DFT results

Calculations on a (1 0 0)-oriented surface of Cd₂HgSSe₂ [Imm2, No. 44] (8.5 Å thick film) with GGA-PBEsol yield a surface energy of 0.3 J m-2.
With GGA-PBE, we obtain for the (001) surface of C54 TiSi2 [Fddd] (4.3 Å film) (remark: doubtful: it includes the strain energy of another functional's geometry) a surface energy of 1.8 J m-2.
Calculations on a (0 0 1)-oriented surface of distorted antiperovskite Ca₃NAs (10.0 Å thick film) with GGA-PBEsol yield a surface energy of 0.9 J m-2.
Calculations on a (1 0 0)-oriented surface of HfNi₂Si₂ [I4/mmm, No. 139] (5.6 Å thick film) with PET-OMat-S (machine-learned potential) yield a surface energy of 2.1 J m-2.
Calculations on the (0001) surface of beta-Si3N4 [P63/m] (7.3 Å film) with PBEsol+D3(BJ) (remark: doubtful: it includes the strain energy of another functional's geometry) yield a surface energy of 3.2 J m-2. Experimentally, Si3N4 (phase not stated) has a mean surface energy of 1.8 J/m² (clean powder surface).
Calculations on the (11-20) surface of In3Ga2P2As3 [R3m] (4.2 Å film) with MACE-MPA-0+D3(BJ) (machine-learned potential) yield a surface energy of 0.6 J m-2.
Calculations on a (0001)-oriented surface of W₄Re [R-3m, No. 166] (9.1 Å thick film) with EAM (force field) yield a surface energy of 3.1 J m-2.
With GGA-PBE, we obtain for the (010) surface of HfZrO4 [P21/m] (5.4 Å film) a surface energy of 1.4 J m-2.
With LDA (VWN), we obtain for a (0 0 1)-oriented surface of rock-salt barium selenide [Fm-3m, No. 225] (6.6 Å thick film) (remark: doubtful: it includes the strain energy of another functional's geometry) a surface energy of 0.4 J m-2.
Calculations on the (100) surface of MgZn4O5 [I-4] (7.2 Å film) with rigid-ion Morse (force field) yield a surface energy of 2.0 J m-2.
With GGA-PBE, we obtain for the (11-20) surface of In2PSb [P3m1] (6.6 Å film) (remark: doubtful: it includes the strain energy of another functional's geometry) a surface energy of 0.3 J m-2.
With MACE-MPA-0 (machine-learned potential), we obtain for a (0 0 1)-oriented surface of W₂Mo [Fmmm, No. 69] (6.7 Å thick film) a surface energy of 3.2 J m-2.
Calculations on a (1 0 0)-oriented surface of Co₂AgCu₄ [C2/m, No. 12] (10.5 Å thick film) with PET-OMat-S (machine-learned potential) yield a surface energy of 1.8 J m-2.
With r²SCAN, we obtain for the (110) surface of AlSb [F-43m] (19.6 Å film) (remark: doubtful: it includes the strain energy of another functional's geometry) a surface energy of 0.7 J m-2.
With SevenNet-0 (machine-learned potential), we obtain for a (0 0 1)-oriented surface of rock-salt niobium monocarbide (13.3 Å thick film) a surface energy of 1.5 J m-2. Measurements on NbC (Fm-3m) find a mean surface energy of 2.35 J/m².
Calculations on the (10-10) surface of TaNbC2 [R-3m] (5.4 Å film) with GGA-PBEsol yield a surface energy of 3.6 J m-2.
With LDA, we obtain for the (0001) surface of Na3As-type Rb3As [P63/mmc] (5.4 Å film) (remark: doubtful: it includes the strain energy of another functional's geometry) a surface energy of 0.2 J m-2.
With GGA-PBEsol, we obtain for a (0 0 1)-oriented surface of Hf₂N₂O [C2/c, No. 15] (4.8 Å thick film) a surface energy of 2.2 J m-2.
With r2SCAN+D3(BJ)-ATM, we obtain for the (11-20) surface of Zr2IrAuSn2 [R3m] (11.3 Å film) a surface energy of 2.0 J m-2.
With GGA-PBE, we obtain for the (10-10) surface of ScAl3O6 [P-3m1] (10.9 Å film) a surface energy of 1.1 J m-2.
With LDA, we obtain for a (11-20)-oriented surface of hexagonal hafnium diboride (10.9 Å thick film) (remark: doubtful: it includes the strain energy of another functional's geometry) a surface energy of 4.4 J m-2.
With r²SCAN, we obtain for the (10-10) surface of CsICl2 [R-3m] (7.2 Å film) a surface energy of 0.1 J m-2.
With GGA-PBE, we obtain for a (1 0 0)-oriented surface of TiMo₃CN [Imm2, No. 44] (8.5 Å thick film) a surface energy of 2.1 J m-2.
With WC, we obtain for the (110) surface of SC16 GaAs [Pa-3] (12.2 Å film) (remark: doubtful: it includes the strain energy of another functional's geometry) a surface energy of 0.7 J m-2. As measured, GaAs (zinc-blende, F-43m) has a surface energy of 0.86 J/m² ((110) face).